Calculations on tetragonal NbInSi (niobium indium silicide) (P4/nmm) with r²SCAN yield a magnetic moment of 0.00 Bohr magnetons per atom.
With r²SCAN+rVV10, we obtain for rhombohedral Bi3CsK3LaS8 (R-3m) a magnetic moment of 0.00 Bohr magnetons per atom.
Calculations on h-PRuZr (P-62m) with r²SCAN yield a magnetic moment of 0.00 Bohr magnetons per atom.
Calculations on rhombohedral LiSc3S4 (lithium scandium sulfide) (R-3m) with r²SCAN yield a magnetic moment of 0.00 Bohr magnetons per atom.